{"formula": "ordered WS1.5Se0.5", "sg": "#11", "xc": "r2SCAN+D3(BJ)", "unit cell dimension a [angstrom]": 5.539, "unit cell dimension b [angstrom]": 3.201, "unit cell dimension c [angstrom]": 12.63, "ρ [g/cm³]": 8.053, "average nearest-neighbor distance [angstrom]": 2.424, "β angle of the conventional unit cell [degrees]": 90.45}
{"formula": "Cu1 O1 S1 Sc1", "sg": "#129", "case": "(101)-oriented surface, 6.6 Å slab", "xc": "DFT-HSE06", "electron affinity χ [eV]": 2.8}
{"formula": "Al1 Pt1 Sr2", "sg": "#160", "xc": "DFT-r2SCAN", "unit cell dimension a [angstrom]": 4.335, "unit cell dimension c [angstrom]": 25.12, "ρ [g/cm³]": 4.841, "average nearest-neighbor distance [angstrom]": 2.909, "minimum nearest-neighbour distance [angstrom]": 2.503}
{"formula": "Fe5 Ni1", "sg": "#12", "xc": "DFT-PBEsol", "remark": "not the ground state", "minimum nearest-neighbour distance [angstrom]": 2.382}
{"formula": "Pd1 Zn8", "sg": "#139", "case": "neutral V_Zn (next to 2 Pd and 10 Zn), 27-atom host supercell", "xc": "DFT-r2SCAN", "average outward displacement of the defect's nearest neighbors [angstrom]": -0.042, "maximum host-atom displacement Δr_max [angstrom]": 0.101}
{"formula": "Al1 Co2 Si1", "sg": "#123", "xc": "DFT-r2SCAN", "calculated energy gap [eV]": 0.0}
{"formula": "Ba1 Cu2 Se2", "sg": "#164", "case": "(11-20)-oriented surface, 6.3 Å slab", "xc": "MS-B86bl", "electron affinity χ [eV]": 1.9}
{"formula": "Al5 Pd2 Zr1", "sg": "#139", "case": "(100)-oriented surface, 4.1 Å slab", "xc": "optB88-vdW", "remark": "doubtful: it includes the strain energy of another functional's geometry", "surface energy σ [J/m^2]": 1.7}
{"formula": "B1 Ir4 Mg2 Sc2", "sg": "#139", "case": "Cd_Mg, sublattice concentration 1/8", "xc": "DFT-PBEsol", "N(E) within ~0.4 eV of E_F [states/eV per atom]": 0.299}
{"formula": "RuIrO4", "sg": "I41md", "case": "(110) surface, 11.2 Å film", "xc": "HSEsol+SOC", "remark": "doubtful: it includes the strain energy of another functional's geometry", "surface energy σ [J/m^2]": 2.3}
{"formula": "Ge4SeTe3", "sg": "Pm", "xc": "DFT-PBEsol", "remark": "doubtful", "absorption edge at α = 10 μm⁻¹ [eV]": 0.650}
{"formula": "ScNbO4 (scandium niobate)", "sg": "#15", "case": "(010)-oriented surface, 10.5 Å slab", "xc": "WC", "remark": "doubtful: the cells may differ in a second way, such as a distortion that only some of them made, so their differences needn't come from the stated change", "IP [eV]": 6.4}